At the r²SCAN level, Ca2LaMg2 (No. 63) shows a magnetisation of 0.018 T and a spin polarisation at Fermi level of 14 %.
According to r²SCAN, Ba2Au2Al (No. 12) has an absorption of a small sphere in water (400 to 700 nm) of 32 μm²/μm³ and an absorption of a small sphere in water (700 to 1350 nm) of 6.5 μm²/μm³.
At the r²SCAN level, Zr4Fe7Ge6 (No. 229) shows a mean Bader basin volume (Zr) of 13.8 Å³, a mean Bader basin volume (Fe) of 13.2 Å³ and a mean Bader basin volume (Ge) of 18.2 Å³.
According to r²SCAN, NaBiMgS3 (No. 11) has an electron density of states mass of 0.50 m_e, an effective density of conduction states at 300 K of 8.8e+18 per cm³, a distance to the next conduction band of 0.17 eV, a hole mass of 1.0 m_e, a hole density of states mass of 2.3 m_e and an effective density of valence states at 300 K of 8.8e+19 per cm³.